Q: What does r2SCAN-D4//ωB97X-D3(BJ) give for the reaction (SiF3)2O(g) → SiF3O(g) + SiF3(g) (parent molecule: hexafluorodisiloxane) (remark: not checked against measurements)?
A: The energy required to break the bond at T = 0 K is 6.16 eV.

Task: estimate the CCSD(T)//ωB97X-D3(BJ) result for SbHBr → SbBr + H (gas phase) (remark: not checked against measurements).
Answer: energy required to break the bond at T = 0 K 2.47 eV

Task: estimate the PBE0-D3(BJ)//ωB97X-D3(BJ) result for the gas-phase dissociation Ru(allyl)2(cod) → Ru(allyl)2 + cod (cod: 1,5-cyclooctadiene) (remark: not checked against measurements; a ground state's spin is unsure).
Answer: energy required to break the bond at T = 0 K 2.35 eV

Task: estimate the PBE0-D3(BJ)//ωB97X-D3(BJ) result for the gas-phase dissociation InMe3(CO) → InMe2(CO) + CH3 (remark: not checked against measurements).
Answer: energy required to break the bond at T = 0 K 2.63 eV